formula & symmetry & system & functional & work function [eV] \\
\hline
TiNb3B4 & Pmm2 & (010) surface, ending in TiNbB2 over Nb2B2 & r2SCAN & 3.90 \\
HgAs$_2$ (10$\bar{1}$) & C2/m, monoclinic & outermost layer Hg, subsurface As & r2SCAN+rVV10 & 4.63 \\
Mg3ZnIn2 & P4/mmm & (001) surface, ending in Mg over In & r2SCAN & 3.89 \\
Sc$_3$ZrCu$_4$ (001) & P4/mmm, tetragonal & outermost layer Sc, subsurface Cu and Zr & r2SCAN & 3.30 \\
MgAl2 & I41/amd & (103) surface, ending in MgAl2 over MgAl2, pattern: 1 of 2 that end so & r2SCAN & 3.88 \\
Sc2CuAu & Fm-3m & (111) surface, ending in Sc over Au & r2SCAN & 2.69 \\
CaPt$_2$Ge$_2$ (101) & P4/nmm, tetragonal & outermost layer 2 Ca, subsurface PtGe & r2SCAN & 2.48 \\
Zr$_3$NiRhPdAl$_3$ (10$\bar{1}$0) & P$\bar{6}$, hexagonal & outermost layer Al, subsurface ZrNiAl, Al and Rh & r2SCAN & 4.12 \\
SrSbAs & P21/m & (001) surface, ending in half a plane of Sr over Sb & r2SCAN+rVV10 & 1.96 \\
Heusler YPd$_2$In (111) & - & outermost layer In, subsurface Pd & r2SCAN & 4.24 \\
Li$_2$AgSn (111) & F$\bar{4}$3m, cubic & outermost layer half a layer of Li, subsurface Li and Sn & r2SCAN & 2.92 \\
(103)-oriented NdRh₂Ge₂ surface & I4/mmm, tetragonal & outermost layer Rh, subsurface Ge & r2SCAN & 4.15 \\
epsilon-Au$_3$In (001) & - & outermost layer AuIn, subsurface 2 Au & r2SCAN & 4.62 \\
Nb$_4$Fe$_2$N (111) & Fd$\bar{3}$m, cubic & outermost layer 3 Fe, subsurface 3 Nb & r2SCAN & 4.21 \\
FeSc2S4 & Fd-3m & (110) surface, ending in half a plane of ScS2 over FeScS2 & r2SCAN & 4.90 \\
α-MnAs (0001) & - & outermost layer half a layer of As, subsurface Mn & r2SCAN & 5.03 \\
V$_3$GeN (010) & Cmcm, orthorhombic & outermost layer Ge, subsurface 2 V & r2SCAN & 4.68 \\
LaRu$_3$B$_2$ (11$\bar{2}$1) & P6/mmm, hexagonal & outermost layer Ru, subsurface LaRu$_2$B$_2$ & r2SCAN & 3.64 \\
ThRh$_4$B$_4$ (100) & P4$_2$/nmc, tetragonal & outermost layer half a layer of Rh, subsurface B & r2SCAN & 4.22 \\
C15 YPt$_2$ (111) & - & outermost layer 3 Pt, subsurface Y & r2SCAN & 4.86 \\
La$_3$Y$_2$Mg$_3$ (013) & Immm, orthorhombic & outermost layer Mg, subsurface Mg and Mg & r2SCAN & 3.40 \\
Zr$_6$FeSb$_2$ (10$\bar{1}$0) & P$\bar{6}$2m, hexagonal & outermost layer Zr, subsurface Sb & r2SCAN & 3.73 \\
SrAg2Si2 & I4/mmm & (101) surface, ending in Sr over Ag & r2SCAN & 1.83 \\
Y$_3$Ge$_7$ (010) & Cmmm, orthorhombic & outermost layer half a layer of Ge, subsurface Y & r2SCAN & 4.84 \\